Calculated properties

Formula, System, Theory, Remark, Isotropic ¹³⁹La hyperfine coupling a [MHz], Axial ¹³⁹La hyperfine coupling b (A∥ = a + 2b) [MHz]
hexagonal La2O3, "N on the O site next to Al on the La site, charge +2, spin 1/2, on the O site with 4 La at a mean 2.39 Å, about C1 symmetry, nucleus: La with 6 O at 2.31 to 2.70 Å and 1 N at 2.65 Å, 2.65 Å from the atom with the most spin", DD-PBE0 on HSE06 geometries, the isotropic part lacks core polarization, -5.77, 3.63